Calculated properties

AsGaIn$_{5}$P$_{5}$ [P3m1] / PET-OMAD-S (machine-learned potential) / minimum optical phonon frequency ω$_{min}$ at the Γ point (imaginary modes negative) 31.58 1/cm
Au$_{2}$Nb$_{2}$Ta [I4/mmm] / LDA (remark: doubtful: it includes the strain energy of another functional's geometry) / E$_{f}$ -0.2 eV per atom